{"formula": "Na16Tl4GeTe12", "sg": "I23", "xc": "HSE", "E_f [eV per atom]": -0.76}